HISS predicts that La3RuZn2 in P4/mmm (-2.4% biaxial strain in the (001) plane, other dimensions held) has a calculated band gap of 0.0 eV.

BEEF-vdW predicts that MoPAs in Cmc2_1 has a calculated band gap of 0.0 eV.

DFT-HSE06 gives Nb3TaCN3 in P3m1 a calculated band gap of 0.0 eV.

revTPSS gives Bi3GaSe3Te3 in Pm a calculated band gap of 0.3 eV.

DFT-HSE06 predicts that Ag3TeF in R3 has a calculated band gap of 1.2 eV.

evGW0@r2SCAN predicts that BaCu2HfS4 in I222 (+2.4% uniaxial strain along [100], other dimensions held) has a calculated band gap of 2.3 eV.

DFT-PBEsol gives MnV2 in I4/mmm a calculated band gap of 0.0 eV.

DFT-HSE06 predicts that SrPtAs2O8 in C2/m has a calculated band gap of 3.3 eV.